DFT results

We ran MACE-MPA-0 (machine-learned potential) on Fe2CoNiPt2 (space group Amm2) and found that its E_mix (ref. FeCoPt and FeNiPt, both P63/mmc) is -1.287 meV/atom.

When monoclinic Cd₃ZnS₃Se (space group Cm) is calculated with HSE06 hybrid DFT, the theoretical energy gap is 1.95 eV.

When tetragonal ordered Sr₀.₂₅Ca₀.₇₅Ag (space group P4/mmm) is calculated with SOGGA, the DOS near EF (about ±0.4 eV) is 0.673 states/eV per atom.

We ran optB86b-vdW on tetragonal MgHf₂Zr (space group P4mm) and found that its DOS near EF (about ±0.4 eV) is 0.918 states/eV per atom.